DFT results

Formula; Symmetry; System; Functional; Remark; Result
pyrochlore yttrium hafnate; -; -; r2SCAN's bands fitted to HSE06's (with spin-orbit coupling); -; HSE06+SOC band gap of the bands used 4.72 eV
ScHf6N8; Fm-3m; -; r2SCAN; -; average volume per atom 12.0 Å3/atom
CoFeS4; P21/c; -; r2SCAN; -; average volume per atom 13.6 Å3/atom
Ca3Ga2Ge4O14; C2; -; HSE06; -; "computed minimum direct band gap 5.08 eV; computed band gap with SOC 5.08 eV; calculated density 4.55 g/cm3; formation energy ΔE_cp relative to the most competing phases 21 meV atom⁻¹"
CuMg2V2O8; P21/c; -; Boltzmann equation in r2SCAN+U; without scattering by spins; "ratio of maximum to minimum directional lattice thermal conductivity at 300 K from the Boltzmann transport equation with r2SCAN+U 1.32; lowest directional κ_L at 300 K (r2SCAN+U, phonon BTE) 5.45 W/(m·K); isotropically averaged lattice contribution to the thermal conductivity at 300 K (DFT+U, r2SCAN functional) 6.58 W/(m·K)"
LiIr3; Imm2; -; r2SCAN; -; magnetic moment per atom 0.00 Bohr magnetons per atom
Ga2Al2SnSb2Se; Fmm2; -; r2SCAN+rVV10; -; "rigidity modulus 30 GPa; Young's modulus 76 GPa"
inverse spinel diiron nickel tetraoxide; Imma; -; Boltzmann equation in r2SCAN+U; -; "wave-like tunneling fraction of the lattice thermal conductivity at 300 K from the Boltzmann transport equation with r2SCAN+U 2.00 %; average frequency-normalised phonon broadening at 300 K from r2SCAN+U Boltzmann transport calculations 1.20 %"
LaRhTeO6; P-31c; -; r2SCAN+rVV10; -; magnetic moment per atom 0.00 Bohr magnetons per atom
ScInS3; Cmc21; -; DD-RSH-CAM with spin-orbit coupling; -; computed minimum direct energy gap less the fundamental gap with the dielectric-dependent range-separated hybrid DD-RSH-CAM 0.08 eV
(100) Ag2GeTe2Se surface; Cmc21; -; r2SCAN+rVV10; -; ionization energy 5.14 eV
CuZn2GaSe4; I-4; -; HSE06; -; "computed minimum direct band gap 1.64 eV; computed band gap with SOC 1.54 eV; calculated density 5.31 g/cm3; formation energy ΔE_cp relative to the most competing phases 6 meV atom⁻¹"
CuMg2GaSe4; I-42m; temperature: 300, mass of: Ga, mass: 114.8; Boltzmann equation in r2SCAN, with Ga's mass set to 114.8; -; "off-diagonal share of the phonon thermal conductivity at 300 K from r2SCAN Boltzmann transport with one atomic species assigned a different mass 2.00 %; r2SCAN BTE 4ph share of heat-carrying phonon scattering at T = 300 K with mass substitution on one element 17.0 %; mean free path above which phonons carry half of the heat at 300 K (Boltzmann transport equation, r²SCAN, altered mass for one element) 87.1 nm; κ_ph,a (300 K, r2SCAN BTE, modified mass for one atomic species) 6.18 W/(m·K); κ_l,b (300 K, BTE, r2SCAN, mass substitution on one element) 6.18 W/(m·K); κ_ph ∥ c (300 K, phonon BTE, DFT-r2SCAN, modified mass for one element) 5.57 W/(m·K)"
perovskite SrBiO3; -; -; r2SCAN; -; "BTE-calculated LTC along the a axis at 300 K using r2SCAN 1.95 W/(m·K); phonon thermal conductivity along b at 300 K from r²SCAN Boltzmann transport calculations 1.83 W/(m·K); κ_L,c(300 K) from DFT (r2SCAN) + phonon BTE 1.92 W/(m·K); mean free path above which phonons carry half of the heat at 300 K (Boltzmann transport, r²SCAN) 16.3 nm; direction-averaged phonon thermal conductivity of the isotopically pure crystal at 300 K from the Boltzmann transport equation with r2SCAN 1.90 W/(m·K); Γ_4ph/Γ_total of heat-carrying phonons at 300 K (r2SCAN, BTE) 16.2 %"
NdBi2O4Cl; P4/mmm; -; r2SCAN+rVV10; 4f moments left out; magnetic moment per atom 0.00 Bohr magnetons per atom
InNb3O9; P21; -; r2SCAN; -; maximum thickness-shear electromechanical coupling coefficient k² 8.3 %
antifluorite distrontium silicide; -; temperature: 900, bands: hse06, carriers: electrons, doping: 19; AMSET without the carriers' screening of phonons (r2SCAN's bands fitted to HSE06's, with spin-orbit coupling); -; "AMSET electron drift mobility at T = 900 K 9 cm2/V·s; second-best-axis μ_n at 900 K computed with AMSET 9 cm2/V·s; polar optical phonon (POP) fraction of intrinsic electron scattering at 900 K 86 %; electron POP scattering rate at 900 K (undoped crystal) 235.1 per ps; AMSET carrier mobility at an n-type doping level of 10¹⁹ cm⁻³ and T = 900 K 9 cm2/V·s; electrical conductivity at an electron concentration of 10¹⁹ cm⁻³ and 900 K (AMSET) 17 S/cm"
MgSnP2; I-42d; -; r2SCAN, quasi-harmonic to first order; -; c-axis CTE at 300 K (r2SCAN) 3.7 10⁻⁶/K
Mg5VO6; C2/m; -; r2SCAN+U; -; computed band-gap energy 2.56 eV
LiCa3Sb; Cmcm; -; r2SCAN; -; bulk modulus 28 GPa
BiNiO(AsO4); P-1; temperature: 300, mass of: Bi, mass: 59.0; Boltzmann equation in r2SCAN, with Bi's mass set to 59; -; "mean fractional linewidth ⟨Γ/ω⟩ at T = 300 K from the phonon BTE (r2SCAN, one element assigned a different mass) 1.95 %; off-diagonal share of the phonon thermal conductivity at 300 K from r2SCAN Boltzmann transport with one atomic species assigned a different mass 5.70 %; r2SCAN BTE 4ph share of heat-carrying phonon scattering at T = 300 K with mass substitution on one element 5.5 %; mean free path above which phonons carry half of the heat at 300 K (Boltzmann transport equation, r²SCAN, altered mass for one element) 42.4 nm"
Hf2Ag2Au; Cmcm; -; r2SCAN; the magnetic order is undecided; "maximum local moment m_max 0.39 μ_B; magnetisation μ_0M 0.17 T; modulus of the electron spin polarization P(E_F) 41 %; energy advantage of parallel spin alignment over the best alternative arrangement 4 meV per magnetic atom"
(010) CuMnVO4 surface; Cmcm; -; r2SCAN+U; -; surface energy 0.55 J/m²
MgAg2In; Fm-3m; (210) surface; r2SCAN; -; surface energy 0.90 J/m²
ZnBe3Se4; R3m; -; r2SCAN; -; formation energy per atom -0.88 eV/atom
PdSnS; P213; -; full matrix elements in PBEsol, on HSE06's bands; -; μ_e from full e–ph matrix elements 63 cm2/V·s
Cs3ErF6; C2/m; -; r2SCAN+rVV10; 4f levels left out; computed band-gap energy 6.92 eV
ScTaPt6; P4/mmm; -; Meep, on r2SCAN; -; "wire-grid polarisation extinction ratio for 193 nm light 16.5 dB; 193 nm transmittance as a wire-grid polarizer 29 %"
BaPd2Cd; Pmmn; -; r2SCAN+rVV10; -; "calculated density 7.71 g/cm3; formation energy ΔE_cp relative to the most competing phases 56 meV atom⁻¹; atomisation energy per atom 3.64 eV/atom; density of states at the Fermi level 0.37 per eV per atom"
Sc2SnTe4; R-3m; -; r2SCAN+rVV10; -; formation energy per atom -1.04 eV/atom
Sc5Si2Se2; Cmce; -; r2SCAN; -; "calculated density 4.20 g/cm3; formation energy ΔE_cp relative to the most competing phases 35 meV atom⁻¹; atomisation energy per atom 5.09 eV/atom; density of states at the Fermi level 0.57 per eV per atom"
ZrSnSe4; P-3m1; -; HSE06; -; computed minimum direct band gap 1.71 eV